compound; space group; method; N(E) within ~0.4 eV of EF [states/eV per atom]
HfNi2Si2; I4/mmm; r2SCAN meta-GGA; 0.536